Simulation summary

## barium strontium lead sulfide Ba2SrPbS4 (space group Imma)
r2SCAN+rVV10 results
Ba 5p electron count per atom (filled states): 6.0
occupied Ba 5p band centre relative to the VBM: -11.94 eV
Pb 6s electron count per atom (filled states): 2.0
occupied Pb 6s band centre relative to the VBM: -6.45 eV
Pb 6p electron count per atom (filled states): 1.6
S 3p electron count per atom (filled states): 5.3

## intermetallic YCoAl4 (space group Pmma)
r2SCAN results
elastic modulus c44: 96.5 GPa
elastic modulus c55: 70.6 GPa
elastic modulus c66: 96.5 GPa

## neodymium rhenium carbide Nd2ReC2 (space group Pnma)
r2SCAN results
remark: metallic, and in good metals electrons carry most of the heat
κe (Wiedemann–Franz, 300 K): 11 W/m·K
bulk modulus divided by modulus of rigidity: 1.83
longitudinal sound velocity: 4.67 km s⁻¹
transverse speed of sound: 2.63 km s⁻¹
Debye velocity: 2.92 km s⁻¹
Debye temperature θD: 330 K
minimum lattice contribution to the thermal conductivity: 0.79 W/m·K

## intermetallic Cs3AuPb4 (space group Pmmn)
r2SCAN results
Au–Pb nearest-neighbor distance: 2.92 angstrom
Cs–Au nearest-neighbor distance: 3.69 angstrom